[HISS+SOC] SrPtNi [No. 74]: atomic volume = 18 Å^3/atom
[DFT-HSE06] Al3GaGeAs2Se [Cm]: computed band gap = 1.8 eV